DFT results

We ran DFT-r2SCAN on Mg14ZnGa in #38 and found that its formation enthalpy is -0.01 eV atom⁻¹.